Crystal & Space group & Method & Resistivity × MFP, worst axis [×10⁻¹⁶ Ω m²] \\
\hline
Y3MgRh4 & R-3m & r2SCAN meta-GGA & 16.1 \\
BaPd₂In₄ & Pnma, orthorhombic & r2SCAN meta-GGA & 40.0 \\
Ti₅Ir₆Cu & Immm, orthorhombic & r2SCAN meta-GGA & 52.1 \\
Ti₃GeO & Cmcm, orthorhombic & r2SCAN meta-GGA & 30.7 \\